Compound & Symmetry & System & Method & Remark & Result \\
\hline
LiAgPb₂Br₆ & R3 & in the LiAgPb₂Cl₆ lattice & PBEsol & - & static dielectric constant κ 13.5 \\
ordered Ge₀.₆₂₅Si₀.₃₇₅ & Cm & biaxially strained by +2% in the (010) plane & LDA & - & calculated band gap 0.17 eV \\
Ga2S2Te & Cc & -1.5% uniaxial strain along [100] & r2SCAN & - & strain energy 0.993 meV/atom; uniaxial tensile stress (negative in compression) -0.828 GPa \\
Ga4BP4Sb & R3m & at 6 GPa & r2SCAN & - & lattice parameter along the a axis 3.740 angstrom; cell parameter along the c axis 46.65 angstrom; crystallographic density Dx 4.718 g/cm³; mean NN distance 2.274 angstrom; smallest first-neighbour distance of gallium 2.273 angstrom; maximum first-shell bond length around gallium 2.468 angstrom \\
Hf2Pt2ZnHg & C2/m & +0.8% biaxial strain in the (001) plane & SevenNet-l3i5 (machine-learned potential) & - & mean atomic volume 18.4 Å3/atom \\
Li₂RuCl₆ & R3̄ & - & r2SCAN+D3(BJ) & doubtful: the run may have ended in a false, metastable or unconverged electronic or spin state; without LO-TO splitting & highest optical phonon frequency at Γ 353 cm-1 \\
Al₂B₃As₃Sb₂ & Imm2 & 16 GPa & r2SCAN & - & min. optical phonon freq. at Γ (imag. as negative) 42.07 cm-1 \\
disilicon carbide (Si₂C) & I4̄m2 & - & PBEsol & - & mean atomic volume 12.8 Å3/atom \\
TiHfSSe₃ & P3m1 & 0.5 GPa & rVV10 & - & N(E) within ~0.2 eV of EF 0.175 states/eV per atom \\
Pt10InSn & C2/m & - & LDA & - & N(E) within ~0.4 eV of EF 0.860 states/eV per atom \\
AlSc₃Ru₂ & P4/mmm & - & PET-OMat-S (machine-learned potential) & - & bulk modulus B0 108 GPa \\
In₃GaNAs₃ & Cm & - & HSE06 & - & N(E) within ~0.4 eV of EF 0.069 states/eV per atom \\